r2SCAN with semicore states predicts that a Zn atom (bonded to 5 O at 1.99 to 2.20 Å) in amorphous In-Ga-Zn oxide (In:Ga:Zn = 5:1:3) (defect-free, quenched sample 5) (remark: such values missed their lab check; a learned potential made the glass; the sign means little, as η is near 1) has a zinc-67 quadrupolar coupling C_Q of -18.0 MHz.
LAK on r2SCAN geometries gives a Zn atom (bonded to 4 O at 1.94 to 2.11 Å) in a-GaZnO (Ga:Zn = 1:1) (melt-quench model no. 6, without defects) (remark: such values missed their lab check; a learned potential made the glass; the sign means little, as η is near 1) a zinc-67 quadrupolar coupling C_Q of -21.1 MHz.
LAK on r2SCAN geometries gives a Zn atom (bonded to 4 O; 3.45 Å from the defect) at an O vacancy holding one H (charge +1; as H on metal; the missing O was bonded to 4 Zn; nearest metals Zn at 1.6 Å, Zn at 2.0 Å, Zn at 2.1 Å, Zn at 2.9 Å and Zn at 3.5 Å) in a-GaZnO (Ga:Zn = 1:5) (remark: such values missed their lab check; a learned potential made the glass) a zinc-67 quadrupolar coupling C_Q of 13.4 MHz.
LAK on r2SCAN geometries gives a Zn atom (bonded to 3 O; 2.41 Å from the defect) at an O vacancy (charge +2; the missing O was bonded to 4 Zn; nearest metals Zn at 1.9 Å, Zn at 2.1 Å, Zn at 2.4 Å, Zn at 3.0 Å and Zn at 3.3 Å) in a-GaZnO (Ga:Zn = 1:2) (remark: such values missed their lab check; a learned potential made the glass; the sign means little, as η is near 1) a zinc-67 quadrupolar coupling C_Q of 46.1 MHz.